formula & symmetry & system & method & remark & result \\
\hline
Pd$_{5}$MgSrP$_{2}$ & P4/mmm & neutral antisite Mg on the Sr sublattice (Mg$_\text{Sr}$), periodic cell with 36 atoms & r²SCAN & - & mean outward shift of the defect site's first shell of neighbours -0.052 Å; largest shift of a host atom 0.092 Å \\
LuScTa2O8 & C2 & neutral Ta vacancy (site 1 of 2), 24-atom cell & r²SCAN & - & mean outward shift of the defect site's first shell of neighbours 0.315 Å; largest shift of a host atom 0.371 Å \\
Cu$_{2}$CoZr & I4/mmm & neutral antisite Co on the Cu sublattice (Co$_\text{Cu}$), periodic cell with 36 atoms & r²SCAN & - & mean outward shift of the defect site's first shell of neighbours -0.016 Å; largest shift of a host atom 0.061 Å \\
Rh2Au3Zn4 & P-3m1 & neutral Rh-on-Au antisite (next to 6 Rh and 8 Zn), 36-atom cell & r²SCAN & - & mean outward shift of the defect site's first shell of neighbours -0.031 Å; largest shift of a host atom 0.108 Å \\
BeZn2Se2Te & P3m1 & neutral Te vacancy, 24-atom cell & r²SCAN & - & mean outward shift of the defect site's first shell of neighbours -0.124 Å; largest shift of a host atom 1.418 Å \\
GaPOS$_{3}$ & P1 & neutral O-site vacancy (V$_\text{O}$), periodic cell with 36 atoms & HSE & - & mean outward shift of the defect site's first shell of neighbours -0.217 Å; largest shift of a host atom 0.305 Å \\
MgScPt & Pnma & neutral Pt vacancy, 24-atom cell & r²SCAN & - & mean outward shift of the defect site's first shell of neighbours 0.060 Å; largest shift of a host atom 0.246 Å \\
ordered Mg$_{0.5}$Cd$_{0.25}$Zn$_{0.25}$O & P4/mmm & neutral Mg-site vacancy (V$_\text{Mg}$) (site 2 of 2), periodic cell with 32 atoms & r²SCAN & - & mean outward shift of the defect site's first shell of neighbours 0.181 Å; largest shift of a host atom 0.316 Å \\
Pd$_{9}$ZrCa$_{2}$ & P4/mmm & neutral Pd-site vacancy (V$_\text{Pd}$) (site 3 of 4), periodic cell with 24 atoms & r²SCAN & doubtful: the cell, or its vacuum, may be too small for this result & mean outward shift of the defect site's first shell of neighbours 0.009 Å; largest shift of a host atom 0.034 Å \\
Hg6SeTe5 & P2 & neutral Te vacancy (site 1 of 3), 24-atom cell & r²SCAN & - & mean outward shift of the defect site's first shell of neighbours -0.330 Å; largest shift of a host atom 1.799 Å \\
Ga$_{2}$InP$_{2}$Sb & Cm & neutral P-site vacancy (V$_\text{P}$) (next to 2 Ga and 2 In), periodic cell with 36 atoms & r²SCAN & - & mean outward shift of the defect site's first shell of neighbours -0.157 Å; largest shift of a host atom 0.470 Å \\
Al$_{12}$WNb$_{2}$Ti & Cmm2 & neutral Nb-site vacancy (V$_\text{Nb}$) (site 2 of 2), periodic cell with 48 atoms & r²SCAN & - & mean outward shift of the defect site's first shell of neighbours -0.034 Å; largest shift of a host atom 0.121 Å \\
ScHfZn2 & P4/mmm & neutral Sc-on-Zn antisite, 32-atom cell & r²SCAN & - & mean outward shift of the defect site's first shell of neighbours 0.099 Å; largest shift of a host atom 0.143 Å \\
Rh4PtAl5 & P4/mmm & neutral Al vacancy (site 2 of 3), 40-atom cell & r²SCAN & - & mean outward shift of the defect site's first shell of neighbours -0.033 Å; largest shift of a host atom 0.113 Å \\
AlAuHf & F$\bar{4}$3m & neutral antisite Au on the Al sublattice (Au$_\text{Al}$), periodic cell with 48 atoms & r²SCAN & - & mean outward shift of the defect site's first shell of neighbours 0.160 Å; largest shift of a host atom 0.160 Å \\
Al7P4As2Sb & R3m & neutral P vacancy (site 3 of 4), 56-atom cell & r²SCAN & - & mean outward shift of the defect site's first shell of neighbours -0.212 Å; largest shift of a host atom 0.443 Å \\
VNb$_{4}$TaC$_{3}$ & P1 & neutral vanadium-site vacancy (v$_\text{V}$), periodic cell with 36 atoms & r²SCAN & - & mean outward shift of the defect site's first shell of neighbours 0.087 Å; largest shift of a host atom 0.105 Å \\
CoPtNiSi3 & R3m & neutral missing Pt atom, 24-atom host supercell & r²SCAN & - & mean outward shift of the defect site's first shell of neighbours -0.015 Å; largest shift of a host atom 0.063 Å \\
Ga$_{2}$RuHf$_{6}$ & P$\bar{6}$2m & neutral Hf-site vacancy (V$_\text{Hf}$) (14-fold site), periodic cell with 27 atoms & r²SCAN & doubtful: the result may have an error that comes from the set-up or the analysis & mean outward shift of the defect site's first shell of neighbours -0.262 Å \\
YLu2ScO6 & R3 & neutral Lu vacancy (site 1 of 2), 30-atom cell & r²SCAN & - & mean outward shift of the defect site's first shell of neighbours 0.217 Å; largest shift of a host atom 0.295 Å \\
Sn$_{3}$AlCu$_{4}$La$_{2}$ & P$\bar{4}$m2 & neutral antisite Al on the La sublattice (Al$_\text{La}$), periodic cell with 30 atoms & r²SCAN & - & mean outward shift of the defect site's first shell of neighbours -0.007 Å; largest shift of a host atom 0.259 Å \\
Nb$_{5}$TaC$_{3}$ & R3 & neutral Nb-site vacancy (V$_\text{Nb}$) (site 3 of 3), periodic cell with 36 atoms & r²SCAN & - & mean outward shift of the defect site's first shell of neighbours 0.061 Å; largest shift of a host atom 0.081 Å \\
Mg4GaSn3 & P4/mmm & neutral Sn vacancy (site 1 of 2), 32-atom cell & r²SCAN & - & mean outward shift of the defect site's first shell of neighbours -0.082 Å; largest shift of a host atom 0.161 Å \\
ordered Cd$_{0.8}$Zn$_{0.2}$Se$_{0.2}$Te$_{0.8}$ & Cm & neutral Te-site vacancy (V$_\text{Te}$) (site 4 of 4), periodic cell with 30 atoms & GGA-PBEsol & - & mean outward shift of the defect site's first shell of neighbours -0.449 Å; largest shift of a host atom 0.862 Å \\